In the lab, Al (Fm-3m) shows a thermal conductivity of 237 W/(m K) (300 K). At the DFT (r2SCAN) level, hcp aluminum (P6_3/mmc) (at 300 K) (remark: metallic, and in good metals electrons carry most of the heat; the lattice part leaves out scattering by electrons, so may be too high) shows a Wiedemann–Franz estimate of κe at T = 300 K of 300 W/(m K), an a-axis lattice thermal conductivity of 12 W/(m K), a lattice thermal conductivity κl in the b direction of 12 W/(m K) and a c-axis lattice thermal conductivity of 9.8 W/(m K).
At the r²SCAN+rVV10 level, mitrofanovite Pt3Te4 (R-3m) (at 300 K) (remark: metallic, and in good metals electrons carry most of the heat; the lattice part leaves out scattering by electrons, so may be too high) shows a κe at 300 K (Wiedemann–Franz, r2SCAN) of 39 W/(m K), an a-axis lattice thermal conductivity of 14 W/(m K), a lattice thermal conductivity κl in the b direction of 14 W/(m K) and a c-axis lattice thermal conductivity of 1.8 W/(m K).
At the DFT (r2SCAN) level, hexagonal iron monostannide (at 300 K) (remark: metallic, and in good metals electrons carry most of the heat; the lattice part leaves out scattering by electrons, so may be too high) shows a Wiedemann–Franz estimate of the electron thermal conductivity in PBEsol at 300 K of 24 W/(m K), a lattice heat conductivity of 6.1 W/(m K), a κ_lat without phonon-isotope scattering of 6.3 W/(m K), a lattice thermal conductivity including grain-boundary scattering (100 nm grains) of 4.3 W/(m K), a lattice contribution to the thermal diffusivity of 2.9 mm²/s, a CV of 2.14 MJ/(m³ K) and a heat-capacity-weighted relative anharmonic linewidth (% of phonon frequency) of 1.4.
At the DFT (r2SCAN) level, FeAl6 (Cmcm) (at 300 K) (remark: metallic, and in good metals electrons carry most of the heat; the lattice part leaves out scattering by electrons, so may be too high) shows a Wiedemann–Franz estimate of κe at T = 300 K of 18 W/(m K), a lattice heat conductivity of 4.2 W/(m K), a κ_lat without phonon-isotope scattering of 4.2 W/(m K), a lattice thermal conductivity including grain-boundary scattering (100 nm grains) of 3.4 W/(m K), a lattice contribution to the thermal diffusivity of 1.7 mm²/s, a CV of 2.47 MJ/(m³ K) and a heat-capacity-weighted relative anharmonic linewidth (% of phonon frequency) of 2.6.
According to DFT (r2SCAN), Nb2O3 (C2/c) (at 300 K) (remark: metallic, and in good metals electrons carry most of the heat; the lattice part leaves out scattering by electrons, so may be too high) has a Wiedemann–Franz estimate of κe at T = 300 K of 11 W/(m K), a lattice heat conductivity of 24 W/(m K), a κ_lat without phonon-isotope scattering of 24 W/(m K), a lattice thermal conductivity including grain-boundary scattering (100 nm grains) of 13 W/(m K), a lattice contribution to the thermal diffusivity of 8.5 mm²/s, a CV of 2.79 MJ/(m³ K) and a heat-capacity-weighted relative anharmonic linewidth (% of phonon frequency) of 0.67.
At the DFT (r2SCAN) level, titanium trialuminide (I4/mmm) (at 300 K) (remark: metallic, and in good metals electrons carry most of the heat; the lattice part leaves out scattering by electrons, so may be too high) shows a Wiedemann–Franz estimate of κe at T = 300 K of 53 W/(m K), a lattice heat conductivity of 27 W/(m K), a κ_lat without phonon-isotope scattering of 29 W/(m K), a lattice thermal conductivity including grain-boundary scattering (100 nm grains) of 19 W/(m K), a lattice contribution to the thermal diffusivity of 12 mm²/s, a CV of 2.31 MJ/(m³ K) and a heat-capacity-weighted relative anharmonic linewidth (% of phonon frequency) of 0.40.
At the DFT (r2SCAN) level, Nb3S4 (P6_3/m) (at 300 K) (remark: metallic, and in good metals electrons carry most of the heat; the lattice part leaves out scattering by electrons, so may be too high) shows a Wiedemann–Franz estimate of κe at T = 300 K of 1.9 W/(m K), a lattice heat conductivity of 8.2 W/(m K), a κ_lat without phonon-isotope scattering of 8.3 W/(m K), a lattice thermal conductivity including grain-boundary scattering (100 nm grains) of 5.4 W/(m K), a lattice contribution to the thermal diffusivity of 4.4 mm²/s, a CV of 1.86 MJ/(m³ K) and a heat-capacity-weighted relative anharmonic linewidth (% of phonon frequency) of 0.74.
At the DFT (r2SCAN) level, VPd2 (Immm) (at 300 K) (remark: metallic, and in good metals electrons carry most of the heat; the lattice part leaves out scattering by electrons, so may be too high) shows a Wiedemann–Franz estimate of κe at T = 300 K of 45 W/(m K), a lattice heat conductivity of 10 W/(m K), a κ_lat without phonon-isotope scattering of 10 W/(m K), a lattice thermal conductivity including grain-boundary scattering (100 nm grains) of 7.8 W/(m K), a lattice contribution to the thermal diffusivity of 3.7 mm²/s, a CV of 2.72 MJ/(m³ K) and a heat-capacity-weighted relative anharmonic linewidth (% of phonon frequency) of 0.94.